DFT-HSE06 predicts that a substitutional Ni impurity at the Au site in Cu$_{3}$Au$_{2}$ (P4/m, tetragonal) (1 out of 12) has a density of states within about 0.4 eV of the Fermi level of 0.216 states/eV per atom.